DFT results

DFT (PBEsol) gives CdHg3Te4 [#160] (under 1.5 GPa) a wavenumber of the lowest-lying optical phonon at the Brillouin zone centre (negative if imaginary) of 16.77 cm^-1.
DFT (PBEsol) predicts that KSr2O6I [#148] has a wavenumber of the lowest-lying optical phonon at the Brillouin zone centre (negative if imaginary) of 100.1 cm^-1, an average ε_∞ of 3.324, a directionally averaged long-wavelength refractive index of 1.823 and a Δn (n_e − n_o) of 0.015.
rVV10 gives Hf2ZrSSe5 [Cm] (-1% biaxial strain in the (001) plane) a wavenumber of the lowest-lying optical phonon at the Brillouin zone centre (negative if imaginary) of 52.26 cm^-1.
r2SCAN meta-GGA predicts that Sr3Ga2S6 [I4/mmm] has a wavenumber of the lowest-lying optical phonon at the Brillouin zone centre (negative if imaginary) of 39.82 cm^-1.